DFT results

1. BaCu2As2 in No. 139: r2SCAN formation enthalpy -0.61 eV atom⁻¹
2. VO(AsO4) in No. 85: HSE06 computed band gap 3.81 eV
3. Ti33GeSi14 in F222: r2SCAN highest magnetic moment on any atom 0.29 μB, saturation magnetisation μ_0M_s 0.00 T, modulus of the electron spin polarization P(EF) 0.00 %
4. Y6Zr21C26 in Fm-3m: r2SCAN calculated density 6.22 g/cc, energy relative to the most stable decomposition products 64 meV/atom, atomization energy per atom 7.28 eV atom⁻¹, electronic density of states at the Fermi level N(EF) 0.22 per eV per atom
5. Y2NiIr in No. 225: r2SCAN shear modulus of elasticity 43 GPa, E 114 GPa
6. Zr5Pb2B8 in No. 164: r2SCAN shear modulus of elasticity 71 GPa, E 177 GPa
7. CaMg2Be2Mo2N6 in P-3m1: r2SCAN net magnetic moment μ 0.00 μB per atom
8. SrLaMnSbO6 in No. 7: r²SCAN+U B0 143 GPa
9. AgSb2Se6(11-22) surface in No. 162: r²SCAN+rVV10 electron work function 4.50 eV
10. Ru6PdPt6Cu3Au5 in Cm: r2SCAN calculated density 16.32 g/cc, electronic density of states at the Fermi level N(EF) 0.68 per eV per atom
11. Sc2GaAlO6 in No. 157: HSE06+D3 computed band gap 5.53 eV
12. Li2CdSiSe4 in No. 4: r²SCAN+rVV10 formation enthalpy -0.95 eV atom⁻¹
13. Ba3O in C2221: r2SCAN (remark: the magnetic order is undecided) highest magnetic moment on any atom 0.03 μB, saturation magnetisation μ_0M_s 0.01 T, modulus of the electron spin polarization P(EF) 15 %
14. Al4As3P in No. 121: a search for surface states (r²SCAN) (remark: may differ on a face or cut of like energy) surface band gap (semilocal DFT) 1.36 eV
15. Sn2GeO6 in P42/mnm: HSE06 computed band gap 2.94 eV
16. La4RuGaTe2(01-18) surface in No. 166: r2SCAN specific surface energy 0.53 J/m2